Simulation summary

Task: estimate the r2SCAN+rVV10 result for the reaction Y-O-H* + Hf(NMe2)4 → Y-O-Hf(NMe2)3* + HNMe2 (next cycle's ligand exchange; following O-H* + YCp3 → O-Y(C5H5)2* + CpH and then O-Y(C5H5)2* + H2O → O-Y(C5H5)(OH)* + CpH and then O-Y(C5H5)(OH)* + H2O → O-Y(OH)2* + CpH; the grafted Y is bonded to three O and one OH of the surface) on α-cristobalite SiO2(101) with 4.9 single silanols per nm² (1.63 nm² cell) (remark: not checked against measurements; a surface group had already gained or lost an atom, unlike in the equation; includes a rearrangement after desorption; other bonds change too; the reference surface relaxed to a lower form; the starting fragment isn't quite the equation's).
Answer: energy cost of desorbing the gaseous product from the surface -0.52 eV